DFT results

At the HISS level, a regular Ge-Si bond near the interface of SiO2 on Ge(001) (0.2 Å into the amorphous SiO2 from interface 2, at a site bonded to 2 Ge + 1 O + 1 Si, Fermi level at the VBM of Ge) (remark: one site in one model; includes a wider rearrangement of the stack; the defect moves or rebonds away from this site; not converged with the cell's size; not checked against measurements) shows an E_f(+2) vs. as-built neutral site of 0.10 eV.